DFT results

Calculations on TiZrGe₂ (Pmmn) with revPBE yield a mean density of states in a window of roughly ±0.4 eV centred on EF of 0.490 states/eV per atom.